* Ti at the Ir Σ3 (111)[1-10] symmetric tilt GB (fcc), most stable site, one solute atom per 0.77 nm²: r²SCAN minimum Ti-Ir distance from the solute 2.69 Å, Bader charge on the Ti solute atom 1.62 e, Voronoi volume of the Ti solute 14.0 Å3